- Ta5NbC6 (P-3m1), neutral Ta vacancy (site 2 of 3), 48-atom cell, from the pure elements: PBEsol (remark: doubtful) defect formation energy 4.6 eV
- GaZn3ScO6 (#160), neutral missing O atom (v(O)) (site 3 of 6), 33-atom cell, from the pure elements: LDA (remark: doubtful: it includes the strain energy of another functional's geometry) defect formation energy 4.8 eV
- AlGa4In3Sb8 (#6), neutral Ga-on-In antisite (Ga(In)) (site 2 of 3), 32-atom cell, from the pure elements: HSE06 (remark: doubtful: it includes the strain energy of another functional's geometry) defect formation energy -0.1 eV
- AlPt6Mg (#123), neutral missing Pt atom (v(Pt)) (next to 4 Mg and 8 Pt), 32-atom cell, from the pure elements: r2SCAN+SOC defect formation energy 1.9 eV
- ordered Si0.5Sn0.5 (#10), neutral Si-on-Sn antisite (Si(Sn)) (next to 4 Sn), 24-atom cell, Sn-rich: PBEsol defect formation energy -0.4 eV
- YScO3 (R-3), neutral Sc vacancy, 40-atom cell, from the pure elements: PBEsol defect formation energy 13.8 eV
- In2GaP3 (P21), neutral P vacancy (next to 1 Ga and 3 In), 24-atom cell, from the pure elements: PET-OMat-S+D3(BJ) (machine-learned potential) defect formation energy 2.2 eV
- Ga4Zn3PtLa2 (#115), neutral Ga self-interstitial (Ga(i)), 30-atom cell, from the pure elements: PET-MAD-S 1.6 (machine-learned potential) defect formation energy 1.4 eV